## GaS (Pnnm)
r2SCAN results
energy above hull: 66 meV/atom
cohesive energy: 3.61 eV/atom
density: 3.70 g/cm³
measured: GaS (hexagonal (lamellar), P63/mmc): density = 3.86 g/cm³